Relaxed structures from a DFT study of an N vacancy near the interface of SiO2 on the polar faces of Al0.25Ga0.75N

They can include metastable forms and reference structures, such as a clean host or a free molecule. Learned potentials proposed many of the starting structures, and made any amorphous part.

A periodic cell (Al20Ga59H6N74O73Si33, charge +1), relaxed in r2SCAN:
265
Lattice="11.4786 0 0 -0.4415 11.4701 0 0.8757 -0.6175 24.9292" pbc="T T T"
N 2.11 8.9 0.332
N 8.677 7.057 0.381
O 6.087 7.477 0.424
N 3.397 5.776 0.565
N 9.472 4.098 0.708
N 6.289 4.818 0.717
N 0.286 6.428 0.663
N 4.527 11.051 0.653
N 1.815 0.421 0.804
N 10.305 1.069 0.848
N 1.055 3.385 0.801
N 10.681 9.561 0.796
N 7.693 10.248 0.752
N 7.207 1.86 0.944
N 4.127 2.679 0.935
Ga 2.037 7.113 1.222
Ga 10.414 7.672 1.193
Ga 2.817 4.021 1.335
Ga 11.23 4.715 1.342
Ga 8.085 5.337 1.302
Al 5.06 6.239 1.341
Ga 7.462 8.424 1.318
Ga 4.064 9.11 1.282
Al 0.985 10.079 1.268
Ga 6.698 0.042 1.44
Ga 3.654 0.847 1.352
Al 0.536 1.65 1.409
Ga 9.001 2.344 1.438
Al 9.411 10.816 1.394
Ga 5.892 3.127 1.54
N 8.047 5.433 3.24
N 5.037 6.229 3.237
N 1.995 7.044 3.226
N 10.289 7.71 3.172
N 7.187 8.46 3.216
N 1.068 9.998 3.179
N 6.753 0.081 3.347
N 3.69 0.885 3.297
N 0.592 1.651 3.274
N 2.81 4.037 3.286
N 11.184 4.703 3.27
N 9.402 10.785 3.265
N 8.975 2.399 3.358
N 5.902 3.213 3.428
N 4.071 9.3 3.39
Al 5.399 8.023 3.847
Ga 10.761 9.502 3.847
Ga 1.915 0.339 3.881
Ga 10.314 1.107 3.934
Ga 4.096 2.685 3.945
Ga 1.044 3.441 3.917
Ga 9.419 4.199 3.934
Al 6.32 4.983 3.932
Al 3.273 5.776 3.883
Ga 0.197 6.493 3.865
Ga 8.543 7.207 3.905
Al 2.363 8.791 3.917
Ga 7.645 10.264 3.94
Ga 7.205 1.877 3.992
Ga 4.53 11.053 3.985
N 1.924 0.351 5.819
N 1 3.45 5.85
N 6.33 4.982 5.817
N 3.238 5.771 5.788
N 0.191 6.457 5.835
N 8.531 7.246 5.841
N 5.425 8.033 5.77
N 2.374 8.747 5.836
N 10.761 9.519 5.792
N 10.315 1.11 5.858
N 7.191 1.848 5.914
N 4.105 2.669 5.878
N 9.449 4.217 5.868
N 7.615 10.31 5.879
N 4.591 11.047 5.934
Al 11.191 4.703 6.449
Al 1.927 6.99 6.428
Al 4.135 9.268 6.438
Al 6.761 0.099 6.509
Ga 3.683 0.864 6.498
Ga 0.611 1.634 6.476
Ga 8.983 2.401 6.467
Ga 5.891 3.197 6.498
Ga 2.779 3.979 6.458
Ga 8.084 5.464 6.526
Ga 5.014 6.261 6.505
Ga 10.312 7.748 6.461
Ga 7.174 8.503 6.508
Ga 1.04 10.042 6.467
Ga 9.426 10.78 6.46
N 11.187 4.674 8.332
N 1.931 6.962 8.326
N 6.766 0.114 8.397
N 3.665 0.9 8.446
N 0.648 1.588 8.415
N 8.98 2.39 8.38
N 5.864 3.234 8.448
N 2.811 3.929 8.391
N 10.282 7.776 8.404
N 4.179 9.236 8.36
N 1.062 10.105 8.427
N 9.44 10.772 8.389
N 8.039 5.447 8.472
N 5.062 6.252 8.498
N 7.139 8.484 8.465
Ga 0.122 6.467 8.949
Ga 2.382 8.766 8.915
Ga 10.311 1.107 8.984
Ga 7.209 1.916 9.037
Al 4.115 2.686 8.955
Ga 1.033 3.4 9.044
Ga 9.423 4.171 9.027
Ga 3.277 5.692 9.043
Ga 7.661 10.286 9.014
Ga 4.558 11.047 9.03
Al 1.953 0.378 9.059
Al 6.321 4.957 9.143
Ga 8.521 7.244 9.111
Ga 10.778 9.541 9.087
Al 5.421 8.016 9.153
N 4.088 2.735 10.791
N 10.304 1.123 10.885
N 9.436 4.108 10.937
N 0.155 6.493 10.871
N 2.362 8.693 10.851
N 7.697 10.293 10.927
N 1.992 0.393 11.007
N 7.257 1.92 10.984
N 0.996 3.315 10.987
N 3.206 5.728 11.029
N 8.541 7.244 11.049
N 4.531 11.027 11.021
N 6.316 4.938 11.106
N 5.346 8.084 11.143
N 10.827 9.58 11.082
Al 1.876 6.961 11.193
Ga 6.793 0.115 11.526
Ga 3.807 1.006 11.514
Ga 11.201 4.678 11.53
Ga 9.436 10.835 11.549
Al 0.553 1.546 11.569
Al 9.023 2.372 11.566
Ga 5.822 3.086 11.592
Ga 1.178 10.053 11.574
Ga 2.75 3.898 11.666
Ga 8.163 5.411 11.673
Ga 7.221 8.54 11.686
Al 3.945 9.337 11.664
Ga 4.978 6.226 11.811
Ga 10.332 7.742 11.753
O 5.08 1.967 13.042
O 2.688 9.715 13.119
O 11.72 0.96 13.186
H 2.801 3.781 13.183
O 6.945 -0.076 13.296
O 9.309 2.131 13.258
O 11.389 5.144 13.269
H 10.54 7.855 13.267
O 8.691 5.258 13.39
O 7.542 8.903 13.453
O 4.99 6.098 13.642
O 9.097 11.032 13.727
Si 10.301 1.079 13.96
Si 7.514 10.399 14.032
Si 10.083 5.234 14.198
Si 5.213 2.254 14.654
O 3.263 7.707 14.733
Si 2.999 9.29 14.707
O 6.381 3.404 14.785
O 4.39 10.059 14.926
Si 4.15 6.365 14.992
O 3.737 2.69 15.154
O 10.157 3.992 15.227
O 3.015 5.217 15.222
O 10.092 6.542 15.195
O 10.629 1.445 15.499
O 5.635 1.01 15.588
O 6.945 10.46 15.557
O 1.162 3.227 15.663
Si 2.695 3.74 15.802
O 1.854 9.614 15.813
O 7.763 5.545 15.93
Si 5.403 10.905 15.856
Si 11.079 2.942 16.002
Si 7.132 4.031 16.089
Si 8.949 6.633 16.314
O 5.063 6.539 16.367
O 8.601 8.219 16.567
O 8.149 2.951 16.742
O 10.865 9.63 16.663
Si 0.931 9.418 17.147
O 5.949 4.223 17.189
O 2.972 3.798 17.373
Si 9.428 9.357 17.385
O 4.956 10.523 17.359
O 10.648 3.045 17.574
Si 5.607 5.723 17.698
O 8.538 10.689 17.678
O 9.486 6.147 17.77
O 1.118 7.963 17.881
Si 9.095 2.922 18.068
O 1.333 10.558 18.25
O 6.939 6.232 18.543
Si 3.11 4.614 18.735
O 4.399 5.6 18.76
Si 5.36 -0.442 18.886
O 8.942 1.549 18.889
Si 8.456 5.717 18.943
O 9.847 8.891 18.892
Si 8.436 0.033 18.989
O 4.377 0.855 19.004
O 1.82 5.568 18.958
O 8.59 4.105 19.069
O 6.854 0.041 19.221
Si 1.43 7.109 19.243
Si 1.625 -0.406 19.791
O 3.295 3.411 19.789
O 4.491 9.761 19.832
O 2.028 1.15 19.997
Si 3.512 1.83 19.989
O 2.678 7.812 19.996
O 11.62 7.027 20.241
Si 9.881 9.8 20.242
O 8.992 6.359 20.331
O 8.596 10.763 20.311
O 11.159 10.781 20.306
Si 3.297 9.112 20.725
O 2.154 10.248 20.789
Si 10.234 7.113 21.04
O 4.379 1.861 21.357
O 9.85 8.652 21.377
O 5.668 -0.337 22.195
O 3.648 8.672 22.282
Si 5.144 1.152 22.542
O 10.372 6.464 22.561
O 5.552 4.463 23.042
O 7.805 6.461 23.005
O 2.99 5.191 23.096
O 1.394 7.437 23.153
O 10.139 1.939 23.349
O 6.334 1.97 23.312
O 11.691 4.216 23.36
O 1.359 0.88 23.477
O 9.023 4.326 23.463
O 5.143 6.896 23.51
Si 2.556 8.477 23.518
O 7.134 8.851 23.522
O 1.887 9.967 23.512
O 9.961 10.241 23.454
Ga 1.31 5.674 23.631
Si 9.241 6 23.597
O 8.013 -0.227 23.688
O 3.965 0.804 23.658
Si 4.43 5.375 23.714
Ga 5.873 10.505 23.728
Ga 11.102 0.461 23.804
Ga 6.939 3.644 23.796
Si 6.666 7.283 23.782
Si 10.411 3.415 23.866
Si 2.598 0.006 23.98
Si 8.467 9.966 23.96
H 1.903 2.749 24.706
H 11.525 8.987 24.701
H 8.051 1.17 24.849
H 5.099 2.049 24.853

A periodic cell (Al20Ga59H6N74O73Si33, charge +3), relaxed in r2SCAN:
265
Lattice="11.4786 0 0 -0.4415 11.4701 0 0.8757 -0.6175 24.9292" pbc="T T T"
N 8.559 7.065 0.437
N 2.303 8.82 0.36
N 3.339 5.775 0.62
O 5.643 7.863 0.575
N 4.601 11.076 0.565
N 9.453 4.115 0.696
N 6.289 4.885 0.667
N 0.193 6.426 0.666
N 1.884 0.431 0.82
N 7.242 1.886 0.828
N 1.067 3.398 0.811
N 10.759 9.554 0.797
N 7.806 10.313 0.824
N 10.38 1.11 0.864
N 4.163 2.711 0.92
Ga 10.359 7.695 1.24
Ga 3.99 9.392 1.2
Ga 3.723 0.873 1.335
Ga 8.089 5.346 1.34
Al 5.09 6.157 1.319
Ga 1.904 7.063 1.268
Al 1.043 10.084 1.26
Ga 6.789 0.075 1.354
Al 0.589 1.652 1.441
Ga 9.031 2.345 1.424
Ga 2.801 3.937 1.444
Ga 11.2 4.692 1.365
Ga 7.484 8.493 1.364
Al 9.511 10.854 1.43
Ga 5.942 3.151 1.478
N 4.135 9.205 3.137
N 5.04 6.225 3.188
N 1.997 7.011 3.21
N 10.299 7.712 3.189
N 7.209 8.463 3.233
N 1.126 9.982 3.155
N 6.793 0.08 3.277
N 3.741 0.856 3.269
N 0.639 1.645 3.291
N 8.997 2.389 3.337
N 2.834 4.008 3.332
N 11.196 4.687 3.277
N 8.06 5.429 3.255
N 9.469 10.788 3.285
N 5.935 3.209 3.371
Al 5.457 7.984 3.849
Ga 1.959 0.33 3.89
Al 6.338 4.967 3.934
Al 3.289 5.756 3.901
Ga 0.186 6.474 3.899
Ga 8.561 7.202 3.937
Al 2.398 8.759 3.873
Ga 10.806 9.5 3.875
Ga 7.692 10.284 3.937
Ga 4.596 11.027 3.923
Ga 10.35 1.113 3.955
Ga 7.23 1.871 3.981
Ga 4.152 2.654 3.959
Ga 1.051 3.426 3.965
Ga 9.427 4.182 3.958
N 5.437 8.027 5.739
N 1.954 0.339 5.81
N 6.341 4.976 5.804
N 3.259 5.761 5.78
N 0.21 6.45 5.838
N 2.429 8.74 5.774
N 10.8 9.509 5.8
N 10.341 1.109 5.864
N 7.208 1.837 5.892
N 4.135 2.651 5.87
N 1.018 3.443 5.871
N 9.465 4.209 5.874
N 8.55 7.241 5.852
N 7.645 10.307 5.863
N 4.616 11.003 5.859
Al 1.954 6.985 6.429
Al 6.783 0.085 6.499
Ga 3.714 0.84 6.493
Ga 0.638 1.621 6.502
Ga 9 2.39 6.485
Ga 5.916 3.188 6.512
Ga 2.803 3.964 6.474
Al 11.207 4.695 6.478
Ga 8.098 5.456 6.543
Ga 5.031 6.25 6.521
Ga 10.332 7.745 6.49
Ga 7.195 8.505 6.514
Al 4.162 9.251 6.457
Ga 1.08 10.031 6.475
Ga 9.457 10.776 6.474
N 11.203 4.67 8.346
N 1.948 6.963 8.31
N 6.777 0.105 8.378
N 3.69 0.886 8.427
N 0.67 1.577 8.425
N 8.995 2.382 8.386
N 5.882 3.227 8.444
N 2.828 3.922 8.391
N 10.302 7.771 8.416
N 4.196 9.23 8.355
N 1.089 10.094 8.421
N 9.461 10.763 8.39
N 8.052 5.441 8.474
N 5.077 6.248 8.491
N 7.152 8.48 8.457
Ga 2.399 8.755 8.94
Ga 10.328 1.098 9.003
Ga 7.223 1.905 9.047
Al 4.132 2.676 8.96
Ga 9.437 4.164 9.047
Ga 0.144 6.463 8.973
Ga 7.679 10.282 9.024
Ga 4.576 11.041 9.047
Al 1.978 0.368 9.078
Ga 1.048 3.392 9.066
Ga 3.287 5.691 9.054
Ga 8.536 7.239 9.125
Ga 10.802 9.539 9.112
Al 6.335 4.951 9.156
Al 5.438 8.01 9.166
N 4.098 2.729 10.786
N 10.314 1.116 10.895
N 9.444 4.104 10.948
N 0.173 6.488 10.888
N 2.377 8.685 10.863
N 7.711 10.288 10.93
N 2.011 0.392 11.017
N 7.264 1.913 10.986
N 1.003 3.309 11.001
N 3.215 5.724 11.023
N 4.542 11.023 11.02
N 6.323 4.933 11.107
N 8.553 7.241 11.054
N 5.357 8.079 11.142
N 10.847 9.58 11.096
Al 1.89 6.956 11.236
Ga 6.806 0.108 11.534
Ga 3.825 1.009 11.551
Al 0.564 1.535 11.591
Al 9.032 2.367 11.577
Ga 5.829 3.081 11.596
Ga 11.208 4.672 11.556
Ga 1.2 10.054 11.619
Ga 9.448 10.829 11.582
Ga 2.764 3.893 11.668
Ga 8.169 5.408 11.684
Ga 7.231 8.535 11.698
Al 3.958 9.336 11.67
Ga 4.985 6.219 11.821
Ga 10.344 7.74 11.771
O 5.063 1.946 13.03
O 2.655 9.748 13.113
O 11.714 0.933 13.198
H 2.819 3.797 13.184
O 6.929 -0.091 13.301
O 9.312 2.122 13.264
O 11.371 5.148 13.291
H 10.544 7.856 13.285
O 8.673 5.258 13.402
O 7.534 8.893 13.463
O 4.963 6.074 13.644
O 9.083 11.022 13.731
Si 10.294 1.068 13.977
Si 7.496 10.388 14.047
Si 10.061 5.234 14.219
Si 5.18 2.249 14.648
O 3.211 7.694 14.659
Si 2.961 9.281 14.697
O 6.346 3.402 14.777
O 4.36 10.031 14.926
Si 4.101 6.36 14.979
O 3.694 2.681 15.12
O 10.117 3.986 15.24
O 2.974 5.21 15.233
O 10.064 6.541 15.216
O 10.604 1.438 15.516
O 5.595 1.001 15.573
O 6.909 10.452 15.565
O 1.12 3.225 15.672
Si 2.658 3.723 15.792
O 1.816 9.586 15.805
O 7.715 5.566 15.93
Si 5.363 10.899 15.851
Si 11.038 2.94 16.021
Si 7.081 4.051 16.082
Si 8.903 6.651 16.316
O 4.996 6.571 16.36
O 8.566 8.244 16.552
O 10.819 9.684 16.653
O 8.093 2.982 16.759
Si 0.875 9.409 17.126
O 5.881 4.247 17.163
O 2.957 3.741 17.364
Si 9.384 9.384 17.37
O 4.892 10.547 17.355
O 10.594 3.049 17.591
Si 5.53 5.739 17.682
O 8.504 10.717 17.679
O 9.413 6.184 17.793
O 0.972 7.927 17.833
Si 9.039 2.947 18.083
O 1.334 10.511 18.255
O 6.852 6.244 18.549
Si 3.041 4.596 18.702
O 4.313 5.603 18.739
Si 5.318 -0.442 18.886
O 8.861 1.578 18.91
O 1.72 5.522 18.888
Si 8.368 5.744 18.945
O 9.808 8.904 18.878
Si 8.393 0.049 18.991
O 4.374 0.876 19.071
O 8.54 4.136 19.093
O 6.814 0.004 19.234
Si 1.309 7.056 19.168
Si 1.599 -0.42 19.779
O 3.222 3.426 19.799
O 4.417 9.744 19.808
O 2.576 7.777 19.876
O 2.016 1.125 20.022
Si 3.474 1.852 20.013
O 11.544 6.954 20.244
Si 9.855 9.835 20.209
O 8.564 10.781 20.313
O 11.118 10.831 20.267
O 8.864 6.416 20.355
Si 3.205 9.05 20.621
O 2.074 10.187 20.806
Si 10.149 7.144 21.011
O 4.295 1.948 21.424
O 9.883 8.7 21.363
O 5.756 -0.192 22.12
O 3.554 8.498 22.152
Si 5.195 1.251 22.52
O 10.217 6.502 22.573
O 5.439 4.74 23.071
O 2.757 5.014 23.144
O 6.324 2.208 23.249
O 11.598 4.229 23.301
O 7.487 6.148 23.302
O 1.37 7.455 23.281
O 10.143 1.923 23.367
O 5.722 8.473 23.365
O 1.493 0.912 23.474
O 8.976 4.33 23.454
Si 2.609 8.443 23.462
Ga 5.869 10.332 23.52
O 10.224 10.305 23.531
Ga 1.107 5.701 23.64
Si 9.116 6.043 23.632
O 8.34 8.312 23.63
O 2.06 9.956 23.588
O 7.616 10.861 23.577
O 4.093 0.808 23.705
Ga 6.969 3.884 23.686
Ga 11.234 0.54 23.816
Si 6.902 7.569 23.825
Si 10.352 3.417 23.854
Si 4.123 4.97 23.851
Si 2.712 0.03 23.996
Si 8.769 9.859 23.984
H 8.101 1.24 24.733
H 1.928 2.739 24.716
H 11.569 8.991 24.703
H 5.109 2.091 24.836

A periodic cell (Al20Ga59H6N74O73Si33, charge +2, net moment 1 μB), relaxed in r2SCAN:
265
Lattice="11.4786 0 0 -0.4415 11.4701 0 0.8757 -0.6175 24.9292" pbc="T T T"
N 8.488 7.069 0.439
N 2.317 8.835 0.422
O 5.434 7.82 0.635
N 4.624 11.061 0.559
N 9.436 4.127 0.69
N 6.272 4.843 0.715
N 3.319 5.704 0.676
N 0.196 6.421 0.676
N 7.764 10.219 0.731
N 1.875 0.41 0.825
N 7.24 1.865 0.844
N 1.04 3.373 0.817
N 10.754 9.519 0.787
N 10.356 1.098 0.865
N 4.139 2.679 0.923
Ga 10.332 7.674 1.215
Ga 4.005 9.381 1.242
Ga 6.814 0.034 1.326
Ga 3.72 0.845 1.316
Ga 8.056 5.33 1.349
Ga 1.939 7.021 1.27
Ga 7.36 8.453 1.292
Al 1.034 10.063 1.255
Al 0.577 1.632 1.428
Ga 9.024 2.344 1.414
Ga 2.785 3.949 1.413
Ga 11.196 4.685 1.358
Al 5.018 6.081 1.377
Al 9.473 10.81 1.354
Ga 5.914 3.101 1.505
N 5.019 6.19 3.24
N 1.982 6.993 3.233
N 10.274 7.69 3.177
N 7.165 8.435 3.197
N 4.118 9.196 3.173
N 1.103 9.964 3.162
N 9.436 10.763 3.236
N 6.784 0.055 3.264
N 3.726 0.831 3.266
N 0.619 1.621 3.286
N 8.98 2.378 3.335
N 2.812 3.978 3.333
N 11.179 4.67 3.278
N 8.04 5.408 3.267
N 5.913 3.178 3.395
Ga 10.778 9.484 3.843
Ga 1.941 0.309 3.874
Ga 10.326 1.083 3.921
Ga 1.036 3.404 3.949
Al 6.319 4.939 3.945
Al 3.261 5.724 3.91
Ga 0.169 6.462 3.884
Ga 8.531 7.191 3.908
Al 5.433 7.959 3.856
Al 2.375 8.742 3.875
Ga 7.67 10.249 3.903
Ga 4.584 11.011 3.918
Ga 7.218 1.842 3.97
Ga 4.119 2.631 3.952
Ga 9.414 4.167 3.951
N 1.937 0.324 5.806
N 10.319 1.088 5.844
N 6.323 4.954 5.816
N 3.236 5.741 5.795
N 0.189 6.437 5.837
N 8.526 7.228 5.837
N 5.417 8.009 5.751
N 2.408 8.725 5.784
N 10.775 9.496 5.781
N 7.625 10.286 5.844
N 7.192 1.817 5.89
N 4.114 2.632 5.874
N 0.997 3.426 5.866
N 9.447 4.193 5.874
N 4.601 10.989 5.862
Al 1.932 6.97 6.424
Al 6.768 0.066 6.486
Ga 3.696 0.823 6.484
Ga 0.615 1.603 6.48
Ga 8.984 2.372 6.468
Ga 5.897 3.165 6.503
Ga 2.781 3.943 6.467
Al 11.189 4.681 6.465
Ga 8.082 5.443 6.531
Ga 5.01 6.231 6.516
Ga 10.309 7.732 6.467
Ga 7.176 8.489 6.502
Al 4.142 9.238 6.452
Ga 1.056 10.016 6.458
Ga 9.434 10.759 6.452
N 11.185 4.659 8.339
N 1.93 6.953 8.312
N 6.76 0.092 8.373
N 3.671 0.873 8.426
N 0.649 1.565 8.412
N 8.977 2.371 8.376
N 5.864 3.214 8.441
N 2.809 3.909 8.39
N 10.28 7.762 8.402
N 4.177 9.22 8.357
N 1.068 10.082 8.412
N 9.44 10.753 8.377
N 8.035 5.432 8.469
N 5.058 6.236 8.494
N 7.133 8.47 8.452
Ga 2.379 8.747 8.933
Ga 10.309 1.087 8.987
Ga 7.206 1.895 9.036
Al 4.114 2.664 8.952
Ga 9.418 4.154 9.032
Ga 3.268 5.677 9.046
Ga 0.123 6.455 8.955
Ga 7.661 10.271 9.012
Ga 4.559 11.032 9.038
Al 1.956 0.357 9.06
Ga 1.029 3.38 9.052
Al 6.318 4.939 9.145
Ga 8.517 7.231 9.112
Ga 10.781 9.529 9.092
Al 5.42 8.001 9.159
N 4.081 2.72 10.783
N 10.296 1.111 10.884
N 9.427 4.099 10.939
N 0.152 6.485 10.871
N 2.358 8.679 10.865
N 7.693 10.284 10.923
N 1.987 0.384 11.002
N 7.246 1.909 10.979
N 0.986 3.304 10.991
N 3.197 5.716 11.023
N 8.534 7.24 11.044
N 4.526 11.019 11.021
N 6.308 4.926 11.099
N 5.34 8.077 11.14
N 10.828 9.575 11.082
Al 1.87 6.948 11.221
Ga 6.791 0.105 11.527
Ga 3.798 0.999 11.528
Ga 11.191 4.669 11.539
Al 0.545 1.532 11.575
Al 9.014 2.362 11.565
Ga 5.811 3.077 11.595
Ga 1.178 10.05 11.611
Ga 9.431 10.825 11.563
Ga 2.744 3.884 11.665
Ga 8.153 5.405 11.671
Ga 7.215 8.534 11.694
Al 3.939 9.333 11.665
Ga 4.97 6.214 11.807
Ga 10.327 7.736 11.753
O 5.044 1.99 13.05
O 2.622 9.775 13.113
O 11.704 0.942 13.189
H 2.793 3.774 13.183
O 6.933 -0.069 13.295
O 9.3 2.127 13.254
O 11.373 5.166 13.269
H 10.527 7.861 13.266
O 8.675 5.286 13.388
O 7.52 8.908 13.46
O 4.973 6.073 13.632
O 9.079 11.03 13.738
Si 10.286 1.079 13.97
Si 7.492 10.403 14.045
Si 10.065 5.259 14.198
O 3.239 7.73 14.607
Si 5.181 2.301 14.662
Si 2.97 9.312 14.691
O 6.347 3.456 14.769
O 4.364 10.084 14.884
Si 4.109 6.391 14.957
O 3.717 2.743 15.193
O 10.121 4.008 15.212
O 2.968 5.257 15.218
O 10.081 6.565 15.198
O 10.605 1.465 15.505
O 5.613 1.044 15.57
O 6.904 10.475 15.563
O 1.125 3.251 15.652
Si 2.649 3.785 15.816
Si 5.359 10.936 15.834
O 7.72 5.633 15.911
O 1.883 9.579 15.865
Si 11.043 2.969 16.001
Si 7.08 4.119 16.065
O 4.998 6.626 16.335
Si 8.924 6.703 16.3
O 8.623 8.304 16.532
O 8.097 3.055 16.735
O 10.907 9.688 16.691
O 5.877 4.312 17.147
Si 0.954 9.425 17.201
O 4.864 10.573 17.325
O 2.863 3.875 17.398
Si 9.449 9.427 17.371
O 10.599 3.103 17.569
O 8.586 10.78 17.637
Si 5.533 5.807 17.666
O 9.424 6.236 17.777
O 1.058 7.966 17.955
Si 9.041 3.016 18.058
O 1.403 10.552 18.306
O 6.862 6.312 18.515
O 4.321 5.692 18.726
Si 3.061 4.668 18.763
Si 5.343 -0.423 18.863
Si 8.434 0.103 18.94
O 8.852 1.644 18.867
Si 8.373 5.807 18.93
O 9.832 8.959 18.891
O 4.418 0.903 19.069
O 8.541 4.199 19.07
O 1.764 5.589 19.093
O 6.858 -0.003 19.154
Si 1.34 7.129 19.334
Si 1.667 -0.354 19.826
O 3.352 3.465 19.798
O 4.454 9.76 19.776
O 2.056 1.208 20.011
Si 3.545 1.885 20.035
O 2.568 7.869 20.089
Si 9.883 9.9 20.217
O 8.848 6.477 20.336
O 11.513 7.042 20.333
O 11.194 10.829 20.312
O 8.629 10.892 20.274
Si 3.29 9.162 20.725
O 2.191 10.339 20.875
Si 10.089 7.211 21.064
O 4.367 1.925 21.439
O 9.798 8.776 21.379
O 5.785 -0.265 22.07
O 3.732 8.714 22.258
Si 5.229 1.163 22.529
O 10.074 6.606 22.618
O 5.401 4.243 23.164
O 1.606 7.332 23.209
O 6.465 1.923 23.316
O 10.166 1.97 23.348
O 11.497 4.353 23.267
O 2.8 4.718 23.282
O 6.38 8.682 23.31
O 7.435 6.311 23.357
O 8.238 -0.513 23.549
O 1.504 0.88 23.473
O 8.894 4.341 23.462
O 4.729 6.644 23.53
Si 2.73 8.416 23.516
Ga 6.04 10.44 23.524
O 2.002 9.873 23.649
O 10.332 10.297 23.576
O 4.105 0.695 23.681
Ga 1.264 5.606 23.657
Si 9.006 6.053 23.661
Ga 11.228 0.564 23.815
Si 10.323 3.468 23.843
Ga 6.966 3.642 23.768
Si 4.236 5.093 23.809
Si 6.192 7.233 23.806
Si 8.831 9.761 23.837
Si 2.7 -0.036 23.991
H 8.097 1.204 24.748
H 1.942 2.745 24.721
H 11.586 8.976 24.693
H 5.074 2.073 24.838
